Cu<sub>7</sub>Pt<sub>5</sub> (space group Cm) was studied in GGA-PBEsol, where its density ρ equals 15.12 g/cm3, its mean nearest-neighbour (NN) spacing equals 2.557 angstrom, its length of lattice vector a equals 11.22 angstrom, its cell length b equals 3.742 angstrom, its lattice constant c equals 8.330 angstrom and its angle between the a and c axes of the conventional cell equals 116.8 degrees. GaLiGeSe<sub>4</sub> (space group I-4) was studied in GGA-PBEsol, where its density ρ equals 4.563 g/cm3, its mean nearest-neighbour (NN) spacing equals 2.414 angstrom, its length of lattice vector a equals 5.716 angstrom, its lattice constant c equals 10.36 angstrom and its average Li-site bond length (4 nearest neighbors) equals 2.564 angstrom. Ag<sub>3</sub>Ni<sub>3</sub>Sc<sub>5</sub>Mg (space group Imm2) was studied in r²SCAN, where its density ρ equals 5.904 g/cm3, its mean nearest-neighbour (NN) spacing equals 2.756 angstrom, its length of lattice vector a equals 4.614 angstrom, its cell length b equals 13.93 angstrom, its lattice constant c equals 6.552 angstrom and its average Ag-site bond length (14 nearest neighbors) equals 3.025 angstrom. BeSe<sub>2</sub> (space group P6<sub>3</sub>/mmc) (P = 2 GPa) was studied in GGA-PBEsol, where its density ρ equals 5.092 g/cm3, its mean nearest-neighbour (NN) spacing equals 2.400 angstrom and its minimum distance from Be to any other atom equals 2.400 angstrom. Cu<sub>3</sub>PTe<sub>4</sub> (space group I-42m) was studied in r²SCAN, where its density ρ equals 5.939 g/cm3, its mean nearest-neighbour (NN) spacing equals 2.541 angstrom, its length of lattice vector a equals 5.927 angstrom, its lattice constant c equals 11.65 angstrom and its average P-site bond length (4 nearest neighbors) equals 2.567 angstrom. Cu3InSe6 (space group Cmmm) was studied in GGA-PBEsol, where its density ρ equals 6.189 g/cm3, its mean nearest-neighbour (NN) spacing equals 2.449 angstrom, its length of lattice vector a equals 9.381 angstrom, its cell length b equals 11.42 angstrom, its lattice constant c equals 3.903 angstrom and its mean first-shell distance at the Se site equals 2.463 angstrom. Ag5HCl4 (space group I4/mmm) was studied in GGA-PBEsol, where its density ρ equals 6.087 g/cm3, its mean nearest-neighbour (NN) spacing equals 2.359 angstrom, its length of lattice vector a equals 3.679 angstrom, its lattice constant c equals 27.50 angstrom and its average Ag-site bond length (6 nearest neighbors) equals 2.662 angstrom. SnMo<sub>5</sub> (space group Cmmm) was studied in r²SCAN, where its density ρ equals 10.12 g/cm3, its mean nearest-neighbour (NN) spacing equals 2.726 angstrom, its length of lattice vector a equals 4.480 angstrom, its cell length b equals 13.48 angstrom, its lattice constant c equals 3.251 angstrom and its mean first-shell distance at the Mo site equals 2.923 angstrom. Cu2In (space group Pnma) was studied in r²SCAN, where its density ρ equals 9.034 g/cm3, its mean nearest-neighbour (NN) spacing equals 2.629 angstrom, its length of lattice vector a equals 5.464 angstrom, its cell length b equals 4.003 angstrom, its lattice constant c equals 8.131 angstrom and its average Cu-site bond length (12 nearest neighbors) equals 2.752 angstrom. Within r²SCAN, InCaAsSe (space group R3m) is found to have a density ρ of 4.022 g/cm3, a mean nearest-neighbour (NN) spacing of 2.706 angstrom, a length of lattice vector a of 4.411 angstrom, a lattice constant c of 22.69 angstrom and an average Ca-site bond length (4 nearest neighbors) of 2.819 angstrom. Within r²SCAN, TiSnBa<sub>2</sub>O<sub>6</sub> (space group Fm-3m) is found to have a density ρ of 6.635 g/cm3, a mean nearest-neighbour (NN) spacing of 2.173 angstrom, a length of lattice vector a of 8.132 angstrom and a minimum distance from Sn to any other atom of 2.081 angstrom. FeNaO<sub>3</sub> (space group R-3) was studied in r²SCAN, where its density ρ equals 3.857 g/cm3, its mean nearest-neighbour (NN) spacing equals 1.916 angstrom, its length of lattice vector a equals 4.947 angstrom, its lattice constant c equals 15.46 angstrom and its average Na-site bond length (6 nearest neighbors) equals 2.348 angstrom. LuLaP<sub>2</sub> (space group R-3m) was studied in r²SCAN, where its density ρ equals 6.401 g/cm3, its mean nearest-neighbour (NN) spacing equals 2.863 angstrom, its length of lattice vector a equals 4.103 angstrom, its lattice constant c equals 20.06 angstrom and its average Lu-site bond length (6 nearest neighbors) equals 2.824 angstrom. Within GGA-PBEsol, PtNiCa<sub>2</sub>O<sub>6</sub> (space group P-3m1) is found to have a density ρ of 5.923 g/cm3, a mean nearest-neighbour (NN) spacing of 1.997 angstrom, a length of lattice vector a of 5.195 angstrom, a lattice constant c of 5.157 angstrom and a mean first-shell distance at the Ca site of 2.831 angstrom. SnCsH (space group P2<sub>1</sub>/m) was studied in GGA-PBEsol, where its density ρ equals 4.329 g/cm3, its mean nearest-neighbour (NN) spacing equals 2.181 angstrom, its length of lattice vector a equals 5.683 angstrom, its cell length b equals 4.700 angstrom, its lattice constant c equals 7.765 angstrom and its angle between the a and c axes of the conventional cell equals 110.9 degrees. Si<sub>5</sub>Se<sub>7</sub> (space group C2/m) was studied in GGA-PBEsol, where its density ρ equals 4.677 g/cm3, its mean nearest-neighbour (NN) spacing equals 2.488 angstrom, its length of lattice vector a equals 12.22 angstrom, its cell length b equals 3.598 angstrom, its lattice constant c equals 11.53 angstrom and its angle between the a and c axes of the conventional cell equals 103.7 degrees. Within GGA-PBEsol, AgGdOSe (space group P4/nmm) is found to have a density ρ of 8.364 g/cm3, a mean nearest-neighbour (NN) spacing of 2.506 angstrom, a length of lattice vector a of 3.946 angstrom, a lattice constant c of 9.184 angstrom and an average Ag-site bond length (8 nearest neighbors) of 2.765 angstrom. AuHSe (space group P-1) was studied in rev-vdW-DF2, where its density ρ equals 7.480 g/cm3, its mean nearest-neighbour (NN) spacing equals 1.965 angstrom, its length of lattice vector a equals 3.869 angstrom, its cell length b equals 3.873 angstrom and its average Au-site bond length (4 nearest neighbors) equals 2.611 angstrom. CrC (space group Cmcm) was studied in GGA-PBEsol, where its density ρ equals 6.748 g/cm3, its mean nearest-neighbour (NN) spacing equals 1.975 angstrom, its length of lattice vector a equals 2.609 angstrom, its cell length b equals 7.060 angstrom, its lattice constant c equals 3.420 angstrom and its average C-site bond length (2 nearest neighbors) equals 2.002 angstrom. Within r²SCAN, V<sub>2</sub>TiHfGe<sub>2</sub> (space group Cmmm) is found to have a density ρ of 8.323 g/cm3, a mean nearest-neighbour (NN) spacing of 2.606 angstrom, a length of lattice vector a of 5.165 angstrom, a cell length b of 14.16 angstrom and a lattice constant c of 5.165 angstrom. NbMn<sub>2</sub>CaO<sub>6</sub> (space group P1) was studied in HSE, where its density ρ equals 4.724 g/cm3, its mean nearest-neighbour (NN) spacing equals 1.965 angstrom, its length of lattice vector a equals 5.196 angstrom, its cell length b equals 5.294 angstrom, its lattice constant c equals 5.707 angstrom and its average Ca-site bond length (6 nearest neighbors) equals 2.369 angstrom. Within r²SCAN, BiIrZr<sub>6</sub>Sb (space group P-62c) is found to have a density ρ of 8.873 g/cm3, a mean nearest-neighbour (NN) spacing of 2.881 angstrom, a length of lattice vector a of 7.928 angstrom and a lattice constant c of 7.360 angstrom. Within r²SCAN+rVV10, Sn<sub>3</sub>SSe<sub>5</sub> (space group Cm) is found to have a density ρ of 5.580 g/cm3, a mean nearest-neighbour (NN) spacing of 2.668 angstrom, a length of lattice vector a of 14.05 angstrom, a cell length b of 3.803 angstrom, a lattice constant c of 9.046 angstrom and an angle between the a and c axes of the conventional cell of 105.4 degrees. Within HSE06+D3, C7H6N4Te (space group P-1) is found to have a density ρ of 2.148 g/cm3, a mean nearest-neighbour (NN) spacing of 1.242 angstrom, a length of lattice vector a of 4.019 angstrom, a cell length b of 8.297 angstrom, a lattice constant c of 12.89 angstrom and an average Te-site bond length (2 nearest neighbors) of 2.021 angstrom. Ga<sub>3</sub>Ag<sub>4</sub>InSr<sub>2</sub> (space group P-4m2) was studied in r²SCAN, where its density ρ equals 6.823 g/cm3, its mean nearest-neighbour (NN) spacing equals 2.805 angstrom, its length of lattice vector a equals 4.514 angstrom, its lattice constant c equals 11.11 angstrom and its average In-site bond length (4 nearest neighbors) equals 2.773 angstrom. Pt<sub>3</sub>Pd<sub>3</sub>Co (space group R3m) was studied in r²SCAN, where its density ρ equals 15.64 g/cm3, its mean nearest-neighbour (NN) spacing equals 2.681 angstrom, its length of lattice vector a equals 2.737 angstrom, its lattice constant c equals 47.32 angstrom and its average Pt-site bond length (12 nearest neighbors) equals 2.743 angstrom. CI<sub>3</sub>F<sub>3</sub>Sn (space group C2/m) was studied in rVV10, where its density ρ equals 3.933 g/cm3, its mean nearest-neighbour (NN) spacing equals 1.986 angstrom, its length of lattice vector a equals 14.40 angstrom, its cell length b equals 9.592 angstrom, its lattice constant c equals 7.363 angstrom and its angle between the a and c axes of the conventional cell equals 109.2 degrees. Within r²SCAN, Al<sub>4</sub>CuRh (space group C2/m) is found to have a density ρ of 5.421 g/cm3, a mean nearest-neighbour (NN) spacing of 2.612 angstrom, a length of lattice vector a of 8.581 angstrom, a cell length b of 3.559 angstrom, a lattice constant c of 5.857 angstrom and an angle between the a and c axes of the conventional cell of 110.0 degrees. Within r²SCAN, W3NP (space group I4/mcm) is found to have a density ρ of 15.05 g/cm3, a mean nearest-neighbour (NN) spacing of 2.154 angstrom, a length of lattice vector a of 5.666 angstrom, a lattice constant c of 8.201 angstrom and an average W-site bond length (2 nearest neighbors) of 2.091 angstrom. SnCdSb<sub>2</sub> (space group Pmm2) was studied in r²SCAN, where its density ρ equals 5.636 g/cm3 and its mean nearest-neighbour (NN) spacing equals 2.818 angstrom. Pb<sub>2</sub>HfSrO<sub>6</sub> (space group F-43m) was studied in HSE, where its density ρ equals 8.970 g/cm3, its mean nearest-neighbour (NN) spacing equals 2.229 angstrom, its length of lattice vector a equals 8.315 angstrom and its average Sr-site bond length (12 nearest neighbors) equals 2.940 angstrom. Within GGA-PBEsol, Fe<sub>5</sub>Hf (space group F-43m) (under biaxial strain of -1% in the (001) plane) is found to have a density ρ of 10.27 g/cm3, a mean nearest-neighbour (NN) spacing of 2.464 angstrom, a minimum first-shell coordination distance d<sub>min</sub> of Hf of 2.753 angstrom, a longest Hf–neighbour distance in the first coordination sphere of 2.886 angstrom and a strain perpendicular to the (001) plane of 0.925 %.